| formula | symmetry | case | measured | theory | remark | result |
|---|---|---|---|---|---|---|
| Fe₇Ge | I4/mmm | - | - | DFT (PBEsol) | - | magnetic moment per atom 1.82 μB/atom |
| In₄Al₂N₅As | P3m1 | - | - | DFT (LDA) | - | N(E) within ~0.4 eV of EF 0.188 states/eV per atom |
| MnCo₂Al | P4/mmm | - | - | PBEsol+SOC | doubtful: the average over energy may be far from the value at the Fermi level itself, and can even change the other way | N(E) within ~0.4 eV of EF 0.650 states/eV per atom |
| CF2OS | P21/c | - | - | r2SCANh | - | calculated smallest direct gap 4.708 eV |
| InAl₃N₃Sb | P3m1 | - | - | DFT (LDA) | - | calculated electronic band gap 0.00 eV |
| hexagonal diamond Si | P63/mmc | - | Si (Fd-3m): Vickers hardness = 11.7 GPa (175 g load), longitudinal speed of sound = 8.43 km/s (approximate), transverse speed of sound = 5.84 km/s; Si (diamond-type, Fd-3m): Debye temperature = 636 K (calorimetric); Si (phase not stated): Poisson's ratio = 0.22 (single crystal, listed for {111} silicon) | Tersoff (force field) | - | single-crystal elastic constant C44 45.39 GPa; isotropic Poisson ratio (VRH) 0.274; empirical Vickers hardness estimate 7.847 GPa; longitudinal wave velocity of the polycrystalline aggregate 8.473 km s⁻¹; isotropic aggregate VS 4.725 km s⁻¹; Debye temperature from elastic constants 576.7 K |
| InSeS | C2/m | - | - | rVV10 | - | atomic volume 24.5 Å^3/atom |
| CdAl₂O₄ | Imma | +1.5% biaxial strain parallel to (001) | - | hybrid DFT (HSE06) | - | cell length a 5.882 Å; lattice parameter b 6.126 Å; c lattice constant 8.310 Å; D_calc 5.110 g/cm³; mean nearest-neighbour (NN) spacing 1.886 Å; minimum distance from Al to its nearest neighbors 1.792 Å |
| 36H-SiC | P3m1 | +4.5% shear strain between [0001] and [11-20] | - | PET-MAD-S 1.6+D3(BJ) (machine-learned potential) | - | strain energy 9.576 meV atom⁻¹; shearing stress 6.740 GPa |
| InSc₂AlO₅ | P3m1 | - | - | DFT (r2SCAN) | doubtful: it includes the strain energy of another functional's geometry | formation energy per atom -2.95 eV/atom |
| NaAl₂TaO₆ | R3̄ | - | - | MACE-MPA-0 (machine-learned potential) | - | atomic volume 11.4 Å^3/atom |
| Fe₂NiZnC | P4/mmm | - | - | DFT (PBEsol) | doubtful | single-crystal elastic constant C11 438.4 GPa |
| TiNb₆In | Amm2 | under 6 GPa | - | DFT (r2SCAN) | - | atomic volume 17.6 Å^3/atom |
| GeCO₄ | I4̄ | - | - | SevenNet-l3i5 (machine-learned potential) | - | formation energy per atom -1.28 eV/atom |
| MoGaO4 | Cmmm | - | - | DFT (PBEsol) | - | atomic volume 10.4 Å^3/atom |
| KTlCa2Br6 | R3 | - | - | hybrid DFT (HSE06) | - | onset energy of strong light absorption (abs. coeff. 10/μm) 5.484 eV; R(589 nm) 7.946 %; optical constant n at 589 nm 1.785; optical extinction coefficient at a wavelength of 589 nm 0.000; optical constant n at 193 nm 2.147; optical extinction coefficient at a wavelength of 193 nm 0.791 |
| HfMn₃Ga₈ | P3m1 | under 6 GPa | - | WC | - | magnetic moment per atom 0.80 μB/atom |
| LaMnSb₂ | P4/nmm | - | - | DFT (LDA) | - | N(E) within ~0.2 eV of EF 1.014 states/eV per atom; maximum site-projected spin moment 3.144 μ_B |
| TiS₂ | P4₂/mnm | - | TiS2 (hexagonal, P-3m1): formation enthalpy = -407.1 kJ/mol, or -1.406 eV/atom (298 K) | hybrid DFT (HSE06) | doubtful: it includes the strain energy of another functional's geometry | formation energy per atom -1.31 eV/atom |
| MgHg₂SSe₂ | Cmc2₁ | - | - | DFT (PBEsol) | without LO-TO splitting | ω_max(Γ) 349 cm⁻¹ |
| Ag₂FeSnS₄ | Fmm2 | -1% biaxial strain parallel to (001) | - | DFT (PBEsol) | - | maximum site-projected spin moment 3.027 μ_B; strain energy 0.858 meV atom⁻¹; mean in-plane normal stress in the tension-positive convention -0.601 GPa |
| SrIrIn | Pnma | - | - | DFT (PBEsol) | - | formation energy per atom -0.33 eV/atom |
| HfMn₂Ga₅ | I4/mmm | antiferromagnetic order between adjacent (101) planes | - | DFT (r2SCAN) | - | magnetic moment per atom 0.00 μB/atom |
| CsRbSn₂O₃ | R3̄m | - | - | r2SCAN-L | - | electron effective mass 0.33 m₀ |
| Sb2Ga2SSe5 | P-3m1 | -0.5% uniaxial strain along [11-20] | - | HSE06+D3(BJ) | - | N(E) within ~0.2 eV of EF 0.094 states/eV per atom |
| GdAlH6 | R-3m | - | - | DFT (r2SCAN) | - | atomic volume 8.6 Å^3/atom |
| CsLaCdTe3 | Cmcm | +0.75% uniaxial strain along [100] | - | hybrid DFT (HSE06) | - | calculated electronic band gap 2.50 eV |
| TaRh | P2₁/m | - | - | optB88-vdW | - | formation energy per atom -0.49 eV/atom |
| Ni₂AuIn₂ | P3m1 | under 8 GPa | - | r2SCAN+SOC | - | N(E) within ~0.2 eV of EF 0.474 states/eV per atom |
| Cs₂RbCd₁₂As₉ | Cmmm | - | - | PET-MAD-S 1.6 (machine-learned potential) | without LO-TO splitting | ω_max(Γ) 190 cm⁻¹ |
| C₇H₅BrS₂ | P2₁ | - | - | rVV10 | doubtful | electron effective mass 3.11 m₀ |
| BiY₂FeO₆ | R3 | - | - | hybrid DFT (HSE06) | not the ground state | GH 52.38 GPa; Hill-averaged Young's modulus 139.8 GPa; single-crystal elastic constant C11 258.2 GPa; single-crystal elastic constant C12 138.3 GPa; single-crystal elastic constant C13 102.9 GPa; single-crystal elastic constant C33 143.7 GPa |